First-principles data

a 4-atom Ru cluster on Si(111), with one CH3 on each top Si atom, lowest form found, unreacted with the surface / r²SCAN+rVV10 (remark: this method missed its lab check; may include a change of the surface itself; an atom lies within the surface; the lowest form lies wholly beneath the top layer; the flat form isn't level) / energy per atom relative to the bulk metal: 0.82 eV / binding energy per atom against free atoms (positive if bound): 5.85 eV / energy to split into adsorbed clusters of 2 and 2 atoms: 2.54 eV